First-principles data

Zr-site Ga adjacent to Zr-site La in monoclinic ZrO2 (P21/c) (charge -1, spin 1/2, about C1 symmetry, nucleus: Zr with 7 O at 2.07 to 2.22 Å, 2.18 Å from the atom with the most spin) was studied in r²SCAN on HSE06 geometries (remark: this charge is never the stable one; the isotropic part is numerically unsure by about 3 MHz; the isotropic part lacks core polarization; in a test radical the isotropic part was over 25% off the all-electron value), where its isotropic hyperfine parameter a for zirconium-91 equals 5.79 MHz.